Simulation summary

* CH3* on Ru(10-15): rev-vdW-DF2 (remark: this method missed its lab check on binding energies) ΔG_ads (harmonic approximation, 200 °C, 10 Pa) -1.43 eV, ΔG_ads (harmonic approximation, 300 °C, 10 Pa) -1.20 eV, ΔG_ads (harmonic approximation, 400 °C, 10 Pa) -0.96 eV
* diamond cubic Si, Sb_Si–V_Si center, charge -2, spin 1/2, about D3d symmetry, nucleus: Si with 4 Si at 2.34 to 2.37 Å, 2.34 Å from the atom with the most spin, mean of 12 alike: HSE06 (remark: probably depends on the cell's size; sensitive to the k-mesh) Voronoi spin population of the atom 0.003 electrons, atomic s spin population ρ_s (PAW sphere) -0.001 electrons, net p-electron spin within the atom's projector augmented-wave sphere -0.001 electrons, atomic d spin population ρ_d (PAW sphere) 0.001 electrons
* gas-phase dissociation MoCl4(NCMe)2⁺ → MoCl3(NCMe)2⁺ + Cl, NCMe: acetonitrile: ωB97M-V//ωB97X-D3(BJ) (remark: not checked against measurements) energy of dissociation at 0 K 1.37 eV
* polar orthorhombic (Pca21) ZrO2 with Ca on 9.38% of the cation sites and compensating vacancies on 4.69% of the O sites, fully relaxed, single Zr29Ca3O61 SQS: GGA-PBEsol (remark: not checked against measurements; the polar phase is strongly distorted) average high-frequency dielectric constant ε_∞ 5.27
* gaseous CrO, name: chromium monoxide: ωB97M-V//ωB97X-D3(BJ) (remark: a ground state's spin is unsure) E(anion//anion) − E(anion//neutral) 0.01 eV
* (111) slab in vacuum with 5 cation layers cleaved from bulk cubic ZrO2 (space group P-43m), at -6% biaxial strain, bare, held to its symmetry: LDA on r²SCAN+rVV10 geometries (remark: not checked against measurements; keeps its phase only while its symmetry is held) E_vac(P+ face) − E_vac(P− face) -0.16 eV
* aqueous cleavage of the Si-O bond of Si(OH)2(O⁻)-OSiH3 (a cluster model of SiO2 in an alkali) by F⁻, 3 added explicit waters, c(etchant) = 1 mol/L, along the associative path: PBE0-D3(BJ)/SMD//B3LYP-D4 (remark: this method missed its lab check; continuum solvation is poor at so high a charge) Gibbs free energy barrier at 25 °C (largest rise from the reactants or any preceding minimum) 60.3 kJ/mol, log10 of the reaction rate per bond in 1/s from the Eyring equation at 25 °C with 1 M etchant 2.2
* zinc blende GaN with Ca on 12.5% of the cation sites and Ti on 12.5% of the cation sites, stress-free, one quasi-random Ga36Ca6Ti6N48 cell: GGA-PBEsol (remark: not checked against measurements) a lattice parameter 4.595 angstrom
* aluminum (111) surface, bare before adsorption, with 10.9 × 10¹⁴ Cl atoms/cm² adsorbed, reaction Cl(g) → Cl(surface), 0.83 nm² surface cell: RPBE//r²SCAN+rVV10 (remark: r2SCAN+rVV10 missed its lab check; a rebuilt layer, which a real surface needn't reach) ΔE_r averaged over coverage from 0 to this value -3.17 eV
* N at the Mo(110)/TiN(001) coincidence interface, A = 0.84 nm² per solute, coincidence lattice of 12:10 surface meshes, azimuthal rotation 26.2°, TiN strained by -1.9% and -4.1%: RPBE (remark: the same calculation in r2SCAN missed its lab check; an idealized interface, with no sites tried inside the TiN; the fracture surfaces are metastable) Δ(2γ_int) per solute atom in the Rice-Wang model, solute on the Mo fracture surface (negative = embrittling) -0.50 eV
* NH2 on the Mo/Si-terminated (110) surface of tetragonal MoSi2: rev-vdW-DF2 (remark: this method missed its lab check) energy of formation from NH3(g) and H2(g) -0.89 eV
* amorphous In-Ga-Zn-O (In:Ga:Zn = 2:1:3), O atom (bonded to 1 Ga and 3 Zn; 2.99 Å from the defect) at an O vacancy (charge 0; the missing O was bonded to 1 In, 1 Ga and 2 Zn; nearest metals Ga at 1.7 Å, In at 1.9 Å, Zn at 2.0 Å, Zn at 2.6 Å and Ga at 2.8 Å): HSE06 on r²SCAN geometries (remark: such values missed their lab check; a learned potential made the glass; it may ionize in a larger cell; the sign means little, as η is near 1) ¹⁷O C_Q -1.81 MHz
* gas-phase reaction AlMe2(OEt) → AlMe2(OH) + C2H4: PBE0-D3(BJ) (remark: not checked against measurements) heat of reaction at 298 K (ΔH, negative if exothermic) 65.0 kJ/mol, reaction entropy ΔS_r (298 K, 1 bar) 149 J/(mol K)
* CoLuGe2 (Cmcm, no. 63), at the r2SCAN equilibrium geometry, lattice constants ordered a < c < b: PBEsol + Boltzmann transport with a constant relaxation time (remark: the same calculation in r2SCAN missed its lab check on Hall coefficients for a constant mean free path; so anisotropic that a polycrystal's value can lie far from the mean) normal Hall coefficient at 295 K (low field along a, negative for n-type conduction) 2.42 ×10⁻¹⁰ m³/C, 295 K ordinary Hall coeff. (low field, B along b, − for electrons, + for holes) 0.190 ×10⁻¹⁰ m³/C, ordinary weak-field Hall coefficient at 295 K with the field along the c axis (negative for electron-like carriers) 1.33 ×10⁻¹⁰ m³/C, orientation-averaged normal Hall coefficient at 295 K (low field, negative for n-type conduction) 1.31 ×10⁻¹⁰ m³/C
* surface reaction WO2F2_ads → WO2F_ads + F_ads on single-crystal W(110): harmonic transition-state theory on optB88-vdW//rev-vdW-DF2 (remark: the same calculation in rev-vdW-DF2 missed its lab check on barriers) log10 k_f(200 °C) in s⁻¹ 5.1, log10 k_f(300 °C) in s⁻¹ 6.5, log10 k_f(400 °C) in s⁻¹ 7.5, log10 k_b (s⁻¹ per site, unit coverages) at 300 °C 4.8, reactive sticking coefficient at 300 °C (log10) 0.0
* Al7ScN8 (Cm, no. 8), point defect H_i, alloy with ordered site occupancies: r²SCAN Bader charge on H for defect charge state q = +1 0.40 e, Bader charge on H for defect charge state q = -1 -0.78 e
* amorphous SiO2 with 4.1 OH per nm², carrying the product of O-H* + Mo(cht)(CO)3 → O-Mo(CO)3(cht·H)*, reaction Mo(CO)3(cht·H)* + H2 → MoH(CO)3* + cht·H2, 1.45 nm² cell: ωB97M-V//r²SCAN+rVV10 (remark: not checked against measurements; one patch of a glass that a learned potential made; the slab has a lower form) E_a from the adsorbed state 1.42 eV, energy of the transition state with respect to the separated reactants 1.24 eV, ΔE_r for forming the adsorbed products from the non-interacting reactants 0.26 eV, overall energy change of reaction from isolated reactants to isolated products 1.38 eV, annealed-surface reaction energy, separated reactants to separated products 0.97 eV, ΔE_des (gaseous product) 1.12 eV
* amorphous In-Ga-Zn-O (In:Ga:Zn = 2:2:1), O atom (bonded to 1 In, 1 Ga and 2 Zn; 3.49 Å from the defect) at interstitial H (charge +1; as a hydroxyl; nearest metals Ga at 2.3 Å, Ga at 2.5 Å, Ga at 2.5 Å, In at 2.6 Å and Zn at 3.0 Å): r²SCAN (remark: not checked against measurements; a learned potential made the glass; without the cell's charged background, about 0.2 eV higher per unit of positive charge; with the core hole its sign may differ) initial-state O 1s core-level shift (CLS) from the mean O binding energy in the defect-free film 0.34 eV, initial-state O 1s core-level binding energy shift relative to the same atom in the defect-free structure 0.52 eV
* InGaZnO4 quenched into the amorphous state at 270 K ps⁻¹, O atom (bonded to 4 Zn; 3.91 Å from the defect) at interstitial H (charge +1; as a hydroxyl; nearest metals Zn at 2.4 Å, In at 2.6 Å, Ga at 2.6 Å, In at 2.8 Å and In at 2.9 Å): HSE06 on r²SCAN geometries (remark: such values missed their lab check; a learned potential made the glass) ¹⁷O C_Q 2.57 MHz
* electron-impact dissociative attachment of WF2Cl4 gas forming WFCl4 and F⁻: r²SCAN-D4//ωB97X-D3(BJ) (remark: not checked against measurements) minimum energy thermochemically required for the reaction at 0 K 1.02 eV
* β-Si3N4 (P63/m), Al on Si's site next to a vacancy of N, charge -1, spin 1/2, on the N site with 3 Si at a mean 1.73 Å, about Cs symmetry, nucleus: N with 3 Si at 1.72 to 1.76 Å, 1.76 Å from the atom with the most spin, mean of 2 alike: DD-PBE0 on HSE06 geometries isotropic ¹⁴N hfcc 16.2 MHz, b(¹⁴N) in A∥ = a + 2b 2.12 MHz, e²Qq/h (¹⁴N) -2.31 MHz, Voronoi spin population of the atom 0.043 electrons
* fluorite-type LuH2 (Fm-3m, no. 225), crystal structure from r2SCAN: r²SCAN ρ₀λ product (constant mean free path approximation) 13.9 ×10⁻¹⁶ Ω m²
* loss of one O atom from adsorbed CO2 to the Mo(110) surface, leaving CO* and O*, at a carbon precoverage of 5.3 atoms per nm², surface cell area 1.12 nm²: optB88-vdW//rev-vdW-DF2 (remark: the same calculation in rev-vdW-DF2 missed its lab check on clean surfaces' barriers; the surface itself rearranges; the layer rearranges into a lower form than its reference; the layer has a lower arrangement that the search missed) reverse activation barrier from the separately adsorbed products 1.82 eV
* Ge-Ge bond cleavage in GeH2(GeH3)-GeH3 (a cluster model of germanium) by H2F3⁻ in aqueous solution, 3 extra explicit H2O, [etchant] = 1 M, direct route, no adduct: r²SCAN-D4/SMD//B3LYP-D4 (remark: this method missed its lab check; the change with temperature is unreliable; ωB97M-V's barriers for Ge and SiGe are far above those from measured etch rates) log10 of the reaction rate per bond in 1/s from the Eyring equation at 80 °C with 1 M etchant -9.4
* slab model of the monoclinic Hf0.5Zr0.5O2 (100) surface (P21/c, free-standing, 6 cation layers), hafnium and zirconium occupying alternate planes, 3 H2O added to each face of the 27 Å² cell: r²SCAN+rVV10 (remark: not checked against measurements) average QTAIM charge of surface H2O without cation coordination 0.00 e
* rutile TiO2 with 2 La for Ti and 1 O vacancy in 8 formula units, lowest arrangement found, (110) film at 0% biaxial strain, space group P1, the ideal rutile cell's axes a ≤ b: PBEsol on r²SCAN+rVV10 geometries (remark: this method missed its lab check; the rutile cell is partly reconstructed; for one orientation of the dopants) ion-clamped dielectric constant in the a direction 4.95, ε_∞ along b 5.05, optical-frequency dielectric constant for E ∥ c 5.43
* BiPd (P2_1/c, no. 14), at the r2SCAN equilibrium geometry, lattice constants ordered a < c < b: r²SCAN with spin–orbit coupling + Boltzmann transport with a constant mean free path (remark: the same calculation in r2SCAN missed its lab check) 1/(e·abs(mean R_H)) at 295 K 4.81 ×10²² cm⁻³, μ_Hall/ℓ (T = 295 K, MFP ℓ in nm) 0.776 cm2/V·s
* Na and Y co-doped wurtzite ZnO (4.17% and 4.17% of cation sites, respectively), fully relaxed, single Zn44Na2Y2O48 SQS: LDA (remark: the same calculation in HSE06 missed its lab check) calculated band gap (counting any defect levels) 0.94 eV
* La3Pt3Bi4 (I-43d), r2SCAN structure: r²SCAN (remark: without dispersion, so weakly bound layers or chains may lie too far apart) G/A (ballistic) across (001) 0.198 ×10¹⁵ S/m², G/A (ballistic) across (110) 0.189 ×10¹⁵ S/m², G/A (ballistic) across (111) 0.191 ×10¹⁵ S/m²
* one Sc atom on free-standing monolayer h-BN with a 21.8° tilt boundary of pentagons and heptagons, with B-B bonds, where it lands from below: r²SCAN+rVV10 (remark: this method missed its lab check) z (mid-plane of the sheet = 0) -1.71 angstrom
* hydroxylated monoclinic HfO2(-111), with 2.3 terminal OH and 2.3 bridging OH per nm², surface O atom (bonded to H and Hf, and to Zn of the adsorbate; accepting an H bond from O; level with the adsorbate-free surface's top heavy atom) beside intact adsorbed ZnEt2, coverage 0.76 per nm²: HSE06 ΔSCF on r²SCAN+rVV10 geometries (remark: its lab check passed, but had no case like this) O 1s XPS binding energy referred to the vacuum level of the surface before adsorption and calibrated to a single measured peak 536.57 eV, oxygen 1s core-electron binding energy shift (ΔCEBE) from the same level in the substrate 1.37 eV
* dissociative electron capture by gaseous GaClBr to give GaCl⁻ and atomic bromine: ωB97M-V//ωB97X-D3(BJ) (remark: not checked against measurements) minimum energy thermochemically required for the reaction at 0 K 1.20 eV